First-principles data

Na adsorbed on free-standing single-layer 2H-WSe<sub>2</sub> was studied in dielectric-dependent range-separated hybrid r2SCAN (remark: depends on the cell's size; a charge is only barely stable; such values missed their lab check), where its acceptor level (0/1-) above E<sub>v</sub> equals 2.54 eV, its acceptor level (0/1-) below E<sub>c</sub> equals 0.04 eV and its ε(0/-1) vs. vacuum equals -3.23 eV.